Simulation summary

When NaCsS in P-6m2 is calculated with GGA-PBEsol (remark: without LO-TO splitting), the top zone-centre optical mode is 252 cm-1.
When Rh4FeGe3 in P4/mmm is calculated with r²SCAN, the computed Eg is 0.00 eV.
We ran HSEsol on AgSbS in C2/m (remark: doubtful: this method may have relaxed the cell to another structure than the given one) and found that its computed lowest direct band-gap energy E_dir is 0.707 eV.
When PbSrF6 in Fm-3m (on the lattice of SrThF6) is calculated with GGA-PBEsol (remark: without LO-TO splitting), the top zone-centre optical mode is 478 cm-1.
We ran r2SCAN+SOC on Ta2NbSi2 in P4/mbm and found that its cell volume per atom is 15.7 Å³ per atom.
We ran HSE on CsAuMgTe2 in Cmme (+3% biaxial strain in the (010) plane) and found that its computed Eg is 2.77 eV.
We ran PET-OMat-S (machine-learned potential) on Fe5S4 in I4/m and found that its lowest optical phonon frequency at Γ (imaginary shown as negative) is 118.1 cm-1.
When Al2In6O in Fm-3m is calculated with r2SCAN+rVV10, the DOS within ~0.2 eV of EF is 0.415 states/eV per atom.
When Cd2SnGeAs4 in I-42m is calculated with GGA-PBEsol, the DOS within ~0.2 eV of EF is 0.110 states/eV per atom, the polycrystalline shear modulus in the Voigt-Reuss-Hill approximation is 23.44 GPa, the polycrystalline Young's modulus (Hill) is 61.88 GPa, the single-crystal elastic constant C11 is 76.26 GPa, the single-crystal elastic constant C12 is 46.43 GPa and the single-crystal elastic constant C13 is 47.09 GPa.
We ran r²SCAN on NbYSe4 in C2/c (-1% biaxial strain in the (010) plane) and found that its E_strain is 2.100 meV per atom and its average in-plane normal stress (+ tensile, − compressive) is -1.342 GPa.
When CrHf2N3 in Immm (-1.5% biaxial strain in the (001) plane) is calculated with PBEsol+DMFT, the long-time d-shell moment in the paramagnet (maximum over sites) is 2.213 μ_B and the largest instantaneous d-electron local moment is 2.669 μ_B.
When TiCo2Al2 in I4/mmm is calculated with EAM (force field), the compression modulus is 100 GPa.
When Sb2S2Se in R-3m (-1.5% biaxial strain in the (0001) plane) is calculated with r2SCAN+rVV10, the average in-plane normal stress (+ tensile, − compressive) is -1.703 GPa.
We ran GGA-PBEsol on HgGaAlTe2SSe in P1 and found that its harmonic mean of the directional hole effective masses is 0.227 m0, its polycrystalline shear modulus in the Voigt-Reuss-Hill approximation is 18.99 GPa, its polycrystalline Young's modulus (Hill) is 48.10 GPa, its highest zone-center phonon frequency of the computed cell is 406.9 cm-1, its formation energy referenced to the P1 phases of HgGaAlS3Se and HgGaAlTe3Se is 12.09 meV per atom and its Poisson's ratio (Hill) is 0.266.
When LiNaO2 in P-6m2 is calculated with r2SCAN+D3(BJ)-ATM, the static dielectric constant ε0 is 19.6.
We ran Hartree-Fock on NaSbSe2 in R-3m (-1.5% biaxial strain in the (11-20) plane) and found that its lowest optical phonon frequency at Γ (imaginary shown as negative) is -153.3 cm-1.
When NbAlO4 in Cmmm (on the lattice of TiNbO4) is calculated with HSE, the computed lowest direct band-gap energy E_dir is 2.955 eV.
We ran GGA-PBEsol on SnMg2GeP4 in I-4 (remark: without LO-TO splitting) and found that its top zone-centre optical mode is 374 cm-1.
We ran DSH on Cd3HgS2Se2 in R3m and found that its computed lowest direct band-gap energy E_dir is 1.404 eV.
When W3Ta2V in P4/mmm is calculated with optB88-vdW, the DOS within ~0.2 eV of EF is 0.794 states/eV per atom.
When kotulskite (PdTe) in P63/mmc is calculated with optB88-vdW, the lowest optical phonon frequency at Γ (imaginary shown as negative) is 73.00 cm-1.
We ran PET-MAD-S 1.6 (machine-learned potential) on Ga2AgPSe2 in I-4m2 and found that its ΔEf is -0.52 eV atom⁻¹.
We ran GGA-PBEsol on Al2CuTi in P4mm and found that its single-crystal elastic constant C13 is 106.6 GPa, its single-crystal elastic constant C33 is 129.4 GPa, its single-crystal elastic constant C44 is 101.2 GPa, its Poisson's ratio (Hill) is 0.320, its aggregate compressional wave velocity VP is 6.200 km s⁻¹ and its polycrystalline shear wave velocity is 3.187 km s⁻¹.
We ran GGA-PBEsol on Zn2CaSiAs in I4mm (remark: without LO-TO splitting) and found that its top zone-centre optical mode is 294 cm-1.
We ran r²SCAN on thortveitite-type Sc2Ge2O7 in C2/m and found that its ΔEf is -2.77 eV atom⁻¹.
We ran GGA-PBEsol on double perovskite Ba2LiO6I and found that its cell volume per atom is 13.5 Å³ per atom.
When C2F6S in P21/m is calculated with HSE06+D3(BJ), the lowest optical phonon frequency at Γ (imaginary shown as negative) is 15.12 cm-1.
We ran evGW@r2SCAN on Cu2CdSiS4 in Pmn21 (remark: doubtful: the differences between the cells may be largely numerical noise or rounding) and found that its computed Eg is 2.11 eV. As measured, it has a band gap of 2.45 eV (wurtz-stannite, 300 K, indirect).
We ran r2SCAN+D3(BJ) on Zr2SiAsTe2 in P-4m2 (remark: without LO-TO splitting) and found that its top zone-centre optical mode is 343 cm-1.
We ran r2SCAN+rVV10 on Sn3S2Se in Cmcm and found that its ΔEf is -0.46 eV atom⁻¹.
When MnCrNb2 in Fm-3m (+2% uniaxial strain along [001], other dimensions held) is calculated with GGA-PBEsol (remark: without LO-TO splitting), the top zone-centre optical mode is 261 cm-1.
When NbTaBaO6 in Cm (-0.75% uniaxial strain along [001]) is calculated with HSE, the computed lowest direct band-gap energy E_dir is 5.280 eV.